First-principles data

Calculations on AgMg2GaTe4 (space group I-42m, tetragonal) with an optimally tuned hybrid (PBE-based) yield a tuned short-range Hartree–Fock exchange fraction of 36.9 % and a second central moment of the Wannier function used in the tuning procedure of 3.02 Å².

Calculations on zircon-type ZrSiO4 with an optimally tuned hybrid (PBE-based) yield a tuned short-range Hartree–Fock exchange fraction of 30.7 % and a second central moment of the Wannier function used in the tuning procedure of 1.00 Å².

With an optimally tuned hybrid (PBE-based), we obtain for ordered GeTe0.25S0.75 (space group P-1, triclinic) a tuned short-range Hartree–Fock exchange fraction of 24.9 % and a second central moment of the Wannier function used in the tuning procedure of 3.73 Å².

With an optimally tuned hybrid (PBE-based), we obtain for chalcopyrite BeSnAs2 a tuned short-range Hartree–Fock exchange fraction of 24.2 % and a second central moment of the Wannier function used in the tuning procedure of 6.94 Å².

With an optimally tuned hybrid (PBE-based), we obtain for BaAs2 (space group Pc, monoclinic) a tuned short-range Hartree–Fock exchange fraction of 22.1 % and a second central moment of the Wannier function used in the tuning procedure of 4.36 Å².

Calculations on rosiaite (PbSb2O6) with an optimally tuned hybrid (PBE-based) yield a tuned short-range Hartree–Fock exchange fraction of 24.6 % and a second central moment of the Wannier function used in the tuning procedure of 0.93 Å².

With an optimally tuned hybrid (PBE-based), we obtain for BaGa2SiS6 (space group P1, triclinic) a tuned short-range Hartree–Fock exchange fraction of 29.7 % and a second central moment of the Wannier function used in the tuning procedure of 2.49 Å².

Calculations on Ga2Te3 (space group Cc, monoclinic) with an optimally tuned hybrid (PBE-based) yield a tuned short-range Hartree–Fock exchange fraction of 31.0 % and a second central moment of the Wannier function used in the tuning procedure of 3.35 Å².